a-InGaZnO4 (cooling rate 3 K/ps), metal atom (of those within 4 Å) whose 1s level changes most at interstitial H (charge +1) | LAK ΔSCF on r²SCAN geometries (remark: not checked against measurements; a learned potential made the glass; without the cell's charged background, about 0.2 eV higher per unit of positive charge; some sites include a lasting rearrangement of the glass) | Ga 2p core-level shift (CLS) averaged over 5 Ga sites and referenced to the mean Ga binding energy in the defect-free film -0.13 eV | Ga 2p BE shift vs. the defect-free film's Ga mean (lowest of 5 Ga sites) -0.55 eV | XPS binding-energy shift of Ga 2p from the gallium average in the defect-free film (highest value among 5 sites where the probed atom is Ga) 0.08 eV | In 3d core-level shift (CLS) averaged over 15 In sites and referenced to the mean In binding energy in the defect-free film 0.25 eV | In 3d BE shift vs. the defect-free film's In mean (lowest of 15 In sites) -0.12 eV | XPS binding-energy shift of In 3d from the indium average in the defect-free film (highest value among 15 sites where the probed atom is In) 0.63 eV